Computed values

Within r2SCAN+rVV10, the reaction CH4(g) + H* → CH3* + H2(g) (exchange with a surface group; the two bonds swap partners) at a surface Si atom at a step's edge on bilayer-stepped 4H-SiC(000-1):H surface (2.62 nm² cell) is found to have a d(C–Si) at the TS (bond formed) of 2.26 Å, a transition-state interatomic distance of the H–H bond made in the reaction of 0.92 Å, a TS bond length of the C–H bond that is cleaved of 1.56 Å, a TS bond length of the Si–H bond that is cleaved of 1.78 Å and a lower bound on ν<sub>imag</sub> at the transition state of 1201 1/cm.

Within r2SCAN+rVV10, the ligand transfer F* + Zn(CH3)2 → CH3* + ZnF(CH3), which hands CH3 to a top Si atom (originally bonded to 3 O and 1 F) on α-cristobalite SiO<sub>2</sub>(101) with an F coverage of 4.9 nm⁻² (1.63 nm² cell) is found to have a C-Si separation at the saddle point (bond formed in the reaction) of 2.05 Å, a Zn-F separation at the saddle point (bond formed in the reaction) of 2.24 Å, a Zn-C separation at the saddle point (bond broken in the reaction) of 2.19 Å, a F-Si separation at the saddle point (bond broken in the reaction) of 1.69 Å and a minimum possible magnitude of the TS imaginary frequency of 63 1/cm.

Within r2SCAN+rVV10, the reaction C2H2(g) → C2H2* (addition to dangling bonds; one C atom bonds to each site) at neighbouring atoms of two dimers in one row (bare Si and bare Si) on 2×1-reconstructed clean Si(001) (2.36 nm² cell) (remark: other bonds change too; the saddle may be that of another motion) is found to have a TS bond distance C-Si, shorter of the two bonds formed in the reaction of 2.04 Å, a distance between C and Si at the transition state, the longer of two bonds the reaction forms of 3.43 Å and a lower bound on ν<sub>imag</sub> at the transition state of 91 1/cm.

The reaction hexyne → C6H10* (in which the surface's Si-N bond parts; hexyne = 3-hexyne) on a-Si<sub>3</sub>N<sub>4</sub> with 4.3 NH<sub>2</sub>/nm² and 4.3 NH/nm² (1.16 nm² cell) was studied in r2SCAN+rVV10 (remark: one patch of a glass that a learned potential made; the reference surface relaxed to a lower form; the slab has a lower form; the surface rearranged as it relaxed), where its d<sub>TS</sub>(C–Si) of the bond formed in the reaction equals 2.31 Å, its d<sub>TS</sub>(C–N) of the bond formed in the reaction equals 2.09 Å, its d<sub>TS</sub>(Si–N) of the bond cleaved in the reaction equals 1.81 Å and its lower bound on ν<sub>imag</sub> of the transition state equals 322 1/cm.